First-principles data

compound & case & theory & remark & ¹⁷O quadrupolar coupling constant C_Q [MHz] \\
\hline
InGaZnO$_{4}$ (amorphous, low density, 5.24 g/cm³) & O atom (bonded to 1 In and 2 Ga; 3.11 Å from the defect) (the lower in coupling of 2 such) at an O vacancy (charge 0; the missing O was bonded to 2 In and 1 Ga; nearest metals In at 2.4 Å, In at 2.5 Å, Ga at 3.1 Å, Ga at 3.4 Å and In at 3.5 Å) & HSE06 on r²SCAN geometries & such values missed their lab check; a learned potential made the glass & 5.09 \\